Computed values

| Crystal | System | Method | Remark | Result |
|---|---|---|---|---|
| the first transition state in the aqueous cleavage of the Si-N bond of Si(NH2)3-NHSiH3 (a cluster model of silicon nitride) by acetic acid | 3 further explicit waters, etchant at 1 mol/L, associative path; at this point: Si-O forms and H transfer | B3LYP-D4/C-PCM | - | d(Si–N) for the bond to the leaving group 1.713 Å; unsigned wavenumber of the imaginary mode 126 cm-1; length of the forming Si–O bond 2.379 Å; angle between the incoming and leaving groups at the reaction center 88 deg |
| near-interface O vacancy in interface model 2 of SiO₂ on Si(001) | distance from interface 1 into the Si: 0.8 Å | HISS | one site in one model; shallow levels aren't counted | charge state of lowest formation energy over the whole Si band gap 0.00 e |
| Ga₂O₃ in the amorphous phase | Ga atom (bonded to 4 O; 3.35 Å from the defect) at interstitial H (charge -1; as a hydroxyl; nearest metals Ga at 2.5 Å, Ga at 2.5 Å, Ga at 2.8 Å, Ga at 3.0 Å and Ga at 3.0 Å) | r²SCAN | such values missed their lab check; a learned potential made the glass; metals trap two of the electrons, and in HSE06 such forms are almost never as stable as charge +1; includes a lasting rearrangement of the glass; the sign means little, as η is near 1 | gallium-71 quadrupolar coupling C_Q 25.1 MHz; electric field gradient asymmetry parameter 0.96 |
| Mn_4/Gr | adsorbed without reacting with the surface | rev-vdW-DF2 | the same calculation in r2SCAN+rVV10 missed its lab check | energy of the heaped or upright form less the flat-lying form -1.03 eV |